DFT results

| Compound | Case | Functional | Remark | Quadrupole coupling C_Q of ¹⁷O [MHz] |
|---|---|---|---|---|
| amorphous phase of InGaZnO4 (3 K/ps quench) | O atom (bonded to 2 In and 2 Ga; 2.71 Å from the defect) at interstitial H (charge -1; as H on metal; nearest metals In at 1.8 Å, Ga at 2.1 Å, Ga at 2.6 Å, Ga at 2.8 Å and Ga at 2.8 Å) | HSE06 on r2SCAN geometries | such values missed their lab check; a learned potential made the glass; usually not the lowest form at this charge; includes a lasting rearrangement of the glass | -4.40 |